SnGeO2F4 [P2_1/c, No. 14]
functional: hybrid DFT (HSE06)
computed VBM–CBM gap: 4.0 eV

NiLuGe(100) [Pnma, No. 62], no spin
functional: DFT (r2SCAN)
surface energy γ: 1.8 J/m2

TiFeSi2 [Pbam]
functional: DFT (r2SCAN)
E_form: -0.6 eV atom⁻¹

Zn2CuCa2SrSi3 [Cmcm, No. 63]
functional: DFT-LDA
shear modulus G: 45 GPa
Young's modulus: 111 GPa

CaSrLi2NaPN4 [P2_1, No. 4]
functional: hybrid DFT (HSE06)
computed VBM–CBM gap: 3.5 eV

Al2MgNa4GeO8 [Pc, No. 7]
functional: DFT (r2SCAN)
magnetic moment per atom: 0.0 Bohr magnetons per atom

SnICl [Pmmn, No. 59]
functional: hybrid DFT (HSE06)
computed VBM–CBM gap: 2.5 eV

CuAlTeS [I212121]
functional: a search for surface states (r²SCAN)
computed part of the energy gap Eg taken up by surface states: 0.00 eV
computed energy by which filled surface states extend into the bandgap: 0.00 eV
computed in-gap extent of unoccupied surface states below the bulk CBM: 0.00 eV

Ca3YF9 [Pm-3m]
functional: hybrid DFT (HSE06)
computed minimum direct energy gap: 7.41 eV

Au2Ti3N2(0001) [P-3m1, No. 164]
functional: DFT (r2SCAN)
remark: on (0001), next to Au
dissociative adsorption barrier of gas-phase H2O (r2SCAN): 1.56 eV
r2SCAN activation energy for dissociation of adsorbed H2O: 1.82 eV
ETS(H2O dissociation, r²SCAN): 1.56 eV
DFT-r2SCAN energy of side-by-side H2O dissociation products: 1.24 eV

Ir2Ba7O12 [R32, No. 155]
functional: hybrid DFT (HSE06)
computed minimum direct energy gap: 1.25 eV

Ru2BiCa2O7 [Cmc2_1, No. 36]
functional: r²SCAN+rVV10
K0: 170 GPa